Calculated properties

NbPtGa [P63/mmc] by DFT (r2SCAN) => Im ε_inter at ħω = 0.5 eV 39, Im ε_inter at ħω = 0.75 eV 33, Im ε_inter at ħω = 1 eV 35, Im ε_inter at ħω = 1.25 eV 40, Im ε_inter at ħω = 1.5 eV 28, Im ε_inter at ħω = 2 eV 18
Mg3ZnGa12 [P4/mmm] by DFT (r2SCAN) => Im ε_inter at ħω = 3 eV 6.7, Im ε_inter at ħω = 5 eV 1.6